orthorhombic ZnPd4La (Cmmm), (100) plane strained biaxially by -1.5% | DFT-PBEsol | volume per atom 17.3 Å³ per atom
SrAg2Zn2 (I4/mmm) | DFT-HSE06 (remark: doubtful: it relaxed to a cell whose proportions differ from the given one's by over 8%) | volume per atom 22.5 Å³ per atom
trigonal Pt9Mn2Hf (P-3m1) | PET-OMat-S (machine-learned potential) | bulk modulus 206 GPa
HfPt2 (Cmcm) | DFT-HSE06 (remark: without LO-TO splitting) | highest-frequency Γ mode without LO–TO splitting 162 cm^-1
tetragonal GaInMg2Ba (I4mm) | PET-MAD-S 1.6 (machine-learned potential) | volume per atom 27.8 Å³ per atom
TaAgGe2 (P4/nmm) | TM | density of electronic states g(E) within roughly 0.2 eV on either side of the Fermi level 0.318 states/eV per atom
tetragonal Cu2LaB2C (I4/mmm) | MS-PBEl | calculated band gap 0.00 eV
trigonal Pd2SrBaP2 (P-3m1) | DFT-PBEsol | bulk modulus 79 GPa